{"compound": "tetragonal Ba8ZrNb19O36", "space_group": "#123", "method": "r²SCAN", "formation energy [eV/atom]": -2.9}
{"compound": "CaTi5O11", "space_group": "Pnma", "method": "Meep, on r²SCAN with the gap of HSE06", "flat-lens zone efficiency η under 532 nm illumination [%]": 41.2}